Computed values

| Crystal | Symmetry | System | Method | Result |
|---|---|---|---|---|
| Sr2HfIrO6 | C2/m | neutral point defect Sr_i, 30 atoms per supercell | r²SCAN+rVV10 | electronic DOS in a window of about ±0.4 eV centered on the Fermi energy 0.267 states/eV per atom; spin polarisation in the vicinity of the Fermi level -28.55 %; net spin magnetic moment per cell 0.990 μ_B; maximum atom-resolved spin moment 0.260 μ_B |
| ZrNi2Zn3 | P6/mmm | neutral point defect Ni_Zn, 36 atoms per supercell | HSE | electronic DOS in a window of about ±0.4 eV centered on the Fermi energy 0.461 states/eV per atom |
| Mo2Mn2VCo | C2/m | - | GGA-PBEsol | electronic DOS in a window of about ±0.4 eV centered on the Fermi energy 1.227 states/eV per atom; arithmetic mean of the Voigt and Reuss shear moduli 122.8 GPa; E_Hill 322.0 GPa; frequency of the highest optical mode at Γ in the computed cell 369.2 1/cm; enthalpy of mixing ΔH_mix from the R-3m end members Mo2Mn3Co and Mo2V3Co -35.64 meV atom⁻¹; ν_VRH 0.311 |
| LaNi6Cu6 | C2/m | - | r²SCAN | electronic DOS in a window of about ±0.4 eV centered on the Fermi energy 0.787 states/eV per atom |